bare TiN(100), reaction C5H7N2* + H2 → IMe + H* at a full inhibitor layer of 1,3-dimethylimidazol-2-ylidene (bound by IMe → C5H7N2* + ½ H2; 3.4 per nm²), 1.78 nm² cell by r²SCAN+rVV10 (remark: this method missed its lab check on layers' densities and losses; a higher saddle may lie on the way) -> surface reaction barrier starting from the adsorbed state 0.91 eV, transition-state level, with the zero of energy at the separated reactants 0.84 eV
aminated monoclinic HfO2(001), with 3.8 bridging NH2 and 3.8 bridging OH per nm², reaction O-H* + HfCl4 → O-HfCl3* + HCl, 1.06 nm² cell by ωB97M-V//r²SCAN+rVV10 (remark: r2SCAN+rVV10 missed its lab check on barriers; the slab has a lower form) -> surface reaction barrier starting from the adsorbed state 1.22 eV, transition-state level, with the zero of energy at the separated reactants -1.38 eV